DFT results

PBEsol on r²SCAN geometries run on added Y atom in a-La2O3, EF = Eg/2 above the VBM (remark: not checked against measurements; a learned potential made the glass) finished: stable charge state q = 3 e
r2SCAN run on added Mn atom in a-Si2N2O, EF = Eg/2 above the VBM (remark: not checked against measurements; a learned potential made the glass; no lower charge was tried; the guest binds to a flaw of the glass in some cells) finished: stable charge state q = 0.00 e
PBEsol on r²SCAN geometries run on single Ni impurity atom in glassy SiO2 with 1 OH group to 6 Si, EF = Eg/2 above the VBM (remark: not checked against measurements; the glass is a bond-switching model) finished: stable charge state q = 1 e
HSE06 on r²SCAN geometries run on extra Sc atom in amorphous fluorosilicate glass (SiOF) with 7% F, EF = Eg/2 above the VBM (remark: not checked against measurements; the glass is a bond-switching model) finished: stable charge state q = 1 e